Tetrakis(tert-butoxo)hafnium adsorbed on a full inhibitor layer of (dimethylamino)trimethylsilane (bound by SiMe3(NMe2) → SiC5H14N* + ½ H2; 2.0 per nm²), less one molecule per cell, on pristine W(110) (at a gas pressure of 10 Pa, in a 1.48 nm² simulation cell) was studied in transition-state theory on optB88-vdW//r2SCAN+rVV10 (remark: not checked against measurements; with estimated vibrations), where its log10(equilibrium coverage) of the molecularly adsorbed species at 250 °C, as a fraction of sites and with reactions neglected equals -2.2.
Within transition-state theory on optB88-vdW//r2SCAN+rVV10, tricarbonyl(trimethylenemethane)ruthenium adsorbed on a full inhibitor layer of 3-hexyne (bound by hexyne + H* → C6H11*; 2.8 per nm²), less one molecule per cell, on Cu$_2$O(100) with a bridging OH density of 5.6 nm⁻², as a model of the native oxide on Cu (at a gas pressure of 10 Pa, in a 1.43 nm² simulation cell) (remark: not checked against measurements; with estimated vibrations) is found to have a log10(equilibrium coverage) of the molecularly adsorbed species at 250 °C, as a fraction of sites and with reactions neglected of -4.7.
Within transition-state theory on rev-vdW-DF2//r2SCAN+rVV10, bis(ethylcyclopentadienyl)ruthenium adsorbed on a full inhibitor layer of butanoic acid (bound by nPrCOOH + OH* → C4H7O2* + H2O; 3.4 per nm²) on a-SiO$_2$ with an OH site density of 4.1 sites/nm² (at a gas pressure of 10 Pa, in a 1.45 nm² simulation cell) (remark: not checked against measurements; one patch of a glass that a learned potential made; the slab has a lower form; with estimated vibrations) is found to have a log10(equilibrium coverage) of the molecularly adsorbed species at 250 °C, as a fraction of sites and with reactions neglected of -7.4.
Within transition-state theory on r2SCAN+rVV10, tetrakis(dimethylamido)titanium adsorbed on a full inhibitor layer of butanethiol (bound by BuSH + OH* → C4H9S* + H2O; 2.7 per nm²), less one molecule per cell, on a-TiO$_2$ with an OH site density of 4.1 sites/nm² (at a gas pressure of 10 Pa, in a 1.46 nm² simulation cell) (remark: not checked against measurements; one patch of a glass that a learned potential made; with estimated vibrations) is found to have a log10(equilibrium coverage) of the molecularly adsorbed species at 250 °C, as a fraction of sites and with reactions neglected of -1.6.
Tricarbonyl(trimethylenemethane)ruthenium adsorbed on a full inhibitor layer of 2,2,6,6-tetramethyl-3,5-heptanedione (enol) (bound by Hthd + NH2* → C11H19O2* + NH3; 1.7 per nm²), less one molecule per cell, on amorphous Si$_3$N$_4$ surface with 4.3 NH$_2$ nm⁻² and 4.3 NH nm⁻² (at a gas pressure of 10 Pa, in a 1.16 nm² simulation cell) was studied in transition-state theory on HSE06-D3(BJ)//r2SCAN+rVV10 (remark: not checked against measurements; one patch of a glass that a learned potential made; the reference layer relaxed to a lower form; the slab has a lower form; with estimated vibrations), where its log10(equilibrium coverage) of the molecularly adsorbed species at 250 °C, as a fraction of sites and with reactions neglected equals -6.9.
Within transition-state theory on rev-vdW-DF2//r2SCAN+rVV10, bis(ethylcyclopentadienyl)ruthenium adsorbed on a full inhibitor layer of butylphosphonic acid (bound by BuPO3H2 → PC4H10O3* + ½ H2; 5.7 per nm²) on pristine Ru(0001) (at a gas pressure of 10 Pa, in a 1.57 nm² simulation cell) (remark: not checked against measurements; the reference layer relaxed to a lower form; with estimated vibrations) is found to have a log10(equilibrium coverage) of the molecularly adsorbed species at 250 °C, as a fraction of sites and with reactions neglected of -8.4.
Within transition-state theory on optB88-vdW//r2SCAN+rVV10, Mo(CO)6 adsorbed on a full inhibitor layer of benzenethiol (bound by PhSH → C6H5* + S* + ½ H2; 2.0 per nm²) on pristine Mo(110) (at a gas pressure of 10 Pa, in a 1.54 nm² simulation cell) (remark: not checked against measurements; with estimated vibrations) is found to have a log10(equilibrium coverage) of the molecularly adsorbed species at 250 °C, as a fraction of sites and with reactions neglected of -7.7.
Within transition-state theory on optB88-vdW//r2SCAN+rVV10, trimethoxy(propyl)silane adsorbed on a-HfO$_2$ with an OH site density of 6.7 sites/nm² (at a gas pressure of 10 Pa, in a 1.19 nm² simulation cell) (remark: not checked against measurements; one patch of a glass that a learned potential made) is found to have a log10(equilibrium coverage) of the molecularly adsorbed species at 250 °C, as a fraction of sites and with reactions neglected of -2.4.
HfCl4 adsorbed on a full inhibitor layer of trimethoxy(propyl)silane (bound by Si(nPr)(OMe)3 + H* → SiC5H13O2* + CH4O; 2.3 per nm²) on hydroxylated monoclinic ZrO2(-111), with 4.5 bridging OH per nm² (1.33 nm² cell, gas at 10 Pa) was studied in transition-state theory on ωB97M-V//r2SCAN+rVV10 (remark: not checked against measurements; with estimated vibrations), where its log10(equilibrium coverage) of the molecularly adsorbed species at 250 °C, as a fraction of sites and with reactions neglected equals -9.2.
Bis(tert-butylimido)bis(dimethylamido)molybdenum adsorbed on a full inhibitor layer of acetylacetone (enol) (bound by Hacac + OH* → C5H7O2* + H2O; 3.6 per nm²) on a-Al$_2$O$_3$ with an OH site density of 7.2 sites/nm² (at a gas pressure of 10 Pa, in a 1.11 nm² simulation cell) was studied in transition-state theory on rev-vdW-DF2//r2SCAN+rVV10 (remark: not checked against measurements; crowded by its periodic images; one patch of a glass that a learned potential made; the slab has a lower form; with estimated vibrations), where its log10(equilibrium coverage) of the molecularly adsorbed species at 250 °C, as a fraction of sites and with reactions neglected equals -9.4.
Within transition-state theory on rev-vdW-DF2//r2SCAN+rVV10, HfCl4 adsorbed on amorphous Si$_2$N$_2$O (1.7 NH$_2$/nm², 3.4 OH/nm², 3.4 NH/nm²) (at a gas pressure of 10 Pa, in a 1.18 nm² simulation cell) (remark: not checked against measurements; includes a surface proton's move; one patch of a glass that a learned potential made; the slab has a lower form) is found to have a log10(equilibrium coverage) of the molecularly adsorbed species at 250 °C, as a fraction of sites and with reactions neglected of 0.0.
Benzenethiol adsorbed on bare Cu(111) (0.88 nm² cell, gas at 10 Pa) was studied in transition-state theory on r2SCAN+rVV10, where its log10(equilibrium coverage) of the molecularly adsorbed species at 250 °C, as a fraction of sites and with reactions neglected equals -2.5.
3-hexyne adsorbed on pristine TiN(100) (at a gas pressure of 10 Pa, in a 1.16 nm² simulation cell) was studied in transition-state theory on optB88-vdW//r2SCAN+rVV10 (remark: not checked against measurements), where its log10(equilibrium coverage) of the molecularly adsorbed species at 250 °C, as a fraction of sites and with reactions neglected equals -4.7.
Bis(ethylcyclopentadienyl)ruthenium adsorbed on a full inhibitor layer of butanethiol (bound by BuSH → C4H9S* + ½ H2; 6.1 per nm²), less one molecule per cell, on pristine Co(0001) (at a gas pressure of 10 Pa, in a 1.47 nm² simulation cell) was studied in transition-state theory on rev-vdW-DF2//r2SCAN+rVV10 (remark: not checked against measurements; with estimated vibrations), where its log10(equilibrium coverage) of the molecularly adsorbed species at 250 °C, as a fraction of sites and with reactions neglected equals -10.4.
Bis(ethylcyclopentadienyl)ruthenium adsorbed on a full inhibitor layer of (dimethylamino)trimethylsilane (bound by SiMe3(NMe2) + H* → SiC3H9* + C2H7N; 3.9 per nm²) on a-Ta$_2$O$_5$ with an OH site density of 4.7 sites/nm² (at a gas pressure of 10 Pa, in a 1.27 nm² simulation cell) was studied in transition-state theory on optB88-vdW//r2SCAN+rVV10 (remark: not checked against measurements; crowded by its periodic images; one patch of a glass that a learned potential made; the slab has a lower form; with estimated vibrations), where its log10(equilibrium coverage) of the molecularly adsorbed species at 250 °C, as a fraction of sites and with reactions neglected equals -4.6.